Calculated properties

## Sc3Co2NiSn3 (space group P-62m)
r2SCAN results
spectral reflectance R(λ) at 450 nm: 49 %
spectral reflectance R(λ) at 550 nm: 54 %
spectral reflectance R(λ) at 633 nm: 53 %
spectral reflectance R(λ) at 650 nm: 52 %

## SrCoAsO6 (space group P312, trigonal)
r2SCAN+U results
magnetic moment per atom: 0.0 μB per atom